DFT results

* MgGaAlSeSTe2 in P1: LDA direction-averaged hole mass mh (harmonic mean) 0.819 m₀
* InSiTe2S in C2, #5: HSE06+D3(BJ) direction-averaged hole mass mh (harmonic mean) 0.461 m₀, Voigt–Reuss–Hill shear modulus 20.48 GPa, polycrystalline Young's modulus (Hill) 51.53 GPa, maximum phonon frequency at Γ (simulation cell) 549.4 cm-1, mixing enthalpy with respect to P-31m InSiTe3 and P-31m InSiS3 16.07 meV per atom, isotropic Poisson ratio (VRH) 0.258
* AgRbTe in P-6m2, #187: vdW-DF3-opt2 (remark: doubtful: the gap is so narrow that the bands may be inverted) direction-averaged hole mass mh (harmonic mean) 0.230 m₀
* La2MgSiO6 in C2/m, #12: rVV10 (remark: doubtful) direction-averaged hole mass mh (harmonic mean) 1.720 m₀
* In5AlP4As2 in P3m1: r2SCAN direction-averaged hole mass mh (harmonic mean) 0.175 m₀
* ZnPb3S3Te in Pm, #6: rMS-RPBEl (remark: doubtful) direction-averaged hole mass mh (harmonic mean) 1.199 m₀
* PbCs2F2Cl2 in I4/mmm, #139: r2SCAN direction-averaged hole mass mh (harmonic mean) 0.726 m₀
* BAl2P2As in I-4m2: mTASK direction-averaged hole mass mh (harmonic mean) 0.321 m₀
* FeAg2SiS4 in Fmm2, #42: HSE06 (remark: doubtful) direction-averaged hole mass mh (harmonic mean) 0.964 m₀
* Zn2Cd3MgSe6 in P1, #1: r2SCAN direction-averaged hole mass mh (harmonic mean) 0.304 m₀, maximum phonon frequency at Γ (simulation cell) 281.2 cm-1, mixing enthalpy with respect to Cc Mg2ZnSe3 and Cc Cd2ZnSe3 0.791 meV per atom
* Al3LuO6 in R3, #146: WC (remark: doubtful) direction-averaged hole mass mh (harmonic mean) 2.368 m₀
* GaAcSrO4 in I4mm, #107: r2SCAN (remark: doubtful) direction-averaged hole mass mh (harmonic mean) 1.948 m₀
* Rb4CsI4Cl in Immm, #71: PBEsol direction-averaged hole mass mh (harmonic mean) 1.215 m₀, Voigt–Reuss–Hill shear modulus 5.50 GPa, polycrystalline Young's modulus (Hill) 14.16 GPa, maximum phonon frequency at Γ (simulation cell) 103.3 cm-1, mixing enthalpy with respect to Immm CsRb4I5 and Immm CsRb4Cl5 11.95 meV per atom, isotropic Poisson ratio (VRH) 0.288
* KBrCl2 in R-3m: HSE06 (remark: doubtful) direction-averaged hole mass mh (harmonic mean) 2.514 m₀
* SrPtO3 in Cmcm: LDA direction-averaged hole mass mh (harmonic mean) 1.681 m₀, Voigt–Reuss–Hill shear modulus 77.67 GPa, polycrystalline Young's modulus (Hill) 203.4 GPa, isotropic Poisson ratio (VRH) 0.310, longitudinal acoustic velocity (polycrystalline average) 5.528 km/s
* HgSbO2F in P21/m: rVV10 direction-averaged hole mass mh (harmonic mean) 1.149 m₀, Voigt–Reuss–Hill shear modulus 14.84 GPa, polycrystalline Young's modulus (Hill) 40.21 GPa, isotropic Poisson ratio (VRH) 0.354